| Compound | Space group | Case | Functional | Result |
|---|---|---|---|---|
| Ag3 Al3 Cu2 | P3m1, trigonal | - | DFT-PBEsol | V/N 15 Å³ per atom |
| Mg3 N8 Ta3 Ti1 | R-3m, rhombohedral | neutral missing tantalum atom, 30-atom supercell | HISS | DOS within ~0.4 eV of E_F 0.103 states/eV per atom |